DFT results

crystal  space group  method  remark  result
Hg2BrI  P42cm  MS-B86bl  -  density of states within about 0.2 eV of the Fermi level 0.972 states/eV per atom
BaHfSb2O8  C2/m  DFT (r2SCAN)  -  lowest optical phonon at the zone centre (negative if imaginary) -28.65 cm⁻¹; mean electronic relative permittivity 3.324; long-wavelength refractive index (mean over directions) 1.823
Pd4S  P-421c  hybrid DFT (HSE06)  without LO-TO splitting  top optical phonon 344 cm-1
tetragonal ordered Mg₀.₅Zn₀.₅Se  I-42d  DFT (PBEsol)  -  hole mass (harmonic mean over directions) 0.350 m_e; shear modulus (Hill average) 20.15 GPa; Young's modulus (Hill average) 53.91 GPa; elastic constant C11 72.60 GPa; elastic constant C12 46.85 GPa; elastic constant C13 47.64 GPa